Within r2SCAN+rVV10, the reaction Nb-O + NH3 → Nb-NH2 + H-O of one molecule with one Nb-O bond in Nb₂O₅ (amorphous) (at one 3.39 Å bond picked for a low transition state, with the attacked Nb bonded to 5 O, and the leaving O to 2 Nb at angles of 113° and 134° to the bond, in the product) (remark: a learned potential made the glass; other bonds change too; the attacked bond doesn't fully break) is found to have an attacked-Nb Bader charge of 2.75 e, a Bader charge of the leaving oxygen of -1.26 e, a Bader effective charge of the N atom originating from the molecule of -1.37 e and a Bader charge on the transferred H atom of 0.65 e.